Calculated properties

Within PBEsol, the band of the bend of OH bonded to Si (mixed with the Si-O stretch of OH bonded to Si; motion of the slab's own bonds; 5 modes per cell) at the reacting site after the step O-SiMe3* + BCl3 → O-BCl2* + SiMe3Cl (earlier: SiMe3(NMe2) binds at O-H and loses NMe2 as HNMe2) on hydroxylated α-cristobalite SiO2(101) (single silanols, 4.9 OH/nm²) (1.6 nm² per periodic cell) (remark: not checked against measurements; the product may have lower forms) is found to have an IIR per cell (E ⊥ surface) of 250 km/mol.
Within RPBE, O vacancy close to the Si(001)/Al2O3 interface (2.8 Å into the amorphous Al2O3 from interface 1, the upper (001) face of Si against Al2O3, total charge 0, reaction: the O vacancy + H2 → 2 H on its cations) (remark: one path at one site in one model; not checked against measurements) is found to have a forward barrier height of 0.81 eV, a barrier height for the reverse reaction of 1.75 eV and a reaction energy, ΔE of -0.94 eV.
An ordered monolayer of the thiol C6HF5S (R-SH → RS* + ½ H2, R = pentafluorophenyl) on bare Cu(100) substrate (molecular coverage 2.63 nm⁻², 1 per periodic cell) was studied in r²SCAN+rVV10 on rev-vdW-DF2 geometries (remark: not checked against measurements), where its substrate work function before coating equals 4.66 eV.
A Fe_Ti center in anatase TiO2 in I41/amd (total spin moment of 4 μB in the +2 charge state and 3 μB in the +1 charge state) was studied in DD-r²SCAN (remark: the same atoms are lower as another defect; the spin is unsure; the carrier changes its orbital on the way; from an extrapolated curve; such barriers missed their lab check, and real ones can be far lower), where its classical e⁻ capture barrier (CCD curve crossing, q_initial = +2) equals 0.72 eV.
the reaction NiCl2* + Zn* → NiCl* + ZnCl* on the Ni(111) surface was studied in rev-vdW-DF2 (remark: this method missed its lab check; close to its periodic image, so may depend on the cell's size), where its activation energy Ea (reference: reactants adsorbed separately) equals 0.54 eV.
P on Si's site next to a vacancy of Si in zinc-blende SiGe in F-43m (an ordered alloy, net spin 1 μB at charge -2 and 0 μB at charge -3) was studied in DD-r²SCAN + one-dimensional multiphonon theory with HSE06 coupling (remark: the same atoms are lower as another defect; such values missed their lab check badly, and real capture can be far faster), where its direct multiphonon-emission cross section for conduction-band electron capture at room temperature, q = -2 equals 6e-19 cm².
An O atom (bonded to 1 Ga and 2 Zn; 3.48 Å from the defect) at an O vacancy (charge 0; the missing O was bonded to 1 Ga and 2 Zn; nearest metals Ga at 1.5 Å, Zn at 1.5 Å, Zn at 1.9 Å, Ga at 3.0 Å and Zn at 3.3 Å) in amorphous gallium-zinc oxide (1:2 Ga:Zn) was studied in r²SCAN (remark: such values missed their lab check; a learned potential made the glass; the sign means little, as η is near 1), where its NQCC C_Q for ¹⁷O equals 4.47 MHz and its quadrupolar asymmetry equals 0.91.
A C atom (bonded to O and Mo; one of 6 alike) of intact adsorbed Mo(CO)6 on hydroxylated monoclinic HfO2(-111), with 2.3 terminal OH, 2.3 bridging OH and 2.3 H2O per nm² (coverage 0.76 per nm²) was studied in r²SCAN ΔSCF on r²SCAN+rVV10 geometries (remark: not checked against measurements), where its initial-state part of the C 1s shift (relative to C bonded to O and Mo in gaseous hexacarbonylmolybdenum) equals 0.38 eV.